Computed values

Task: estimate the DFT (LDA) result for KSbSe2 (space group P2/c).
Answer: calculated band gap 0.98 eV

Q: What does DFT-HSE06 give for the AlGaAsSb (11-20) surface (space group P3m1) (thickness t = 8.5 Å)?
A: The calculated band gap is 1.79 eV.

Q: What does DFT-PBE give for a (110) film of InAs (about 11 Å thick, with N for the outermost As)?
A: The calculated band gap is 0.00 eV.

Task: estimate the DFT-HSE06 result for the CdPdO3 (010) surface (space group Cc) (thickness t = 7.1 Å).
Answer: calculated band gap 0.00 eV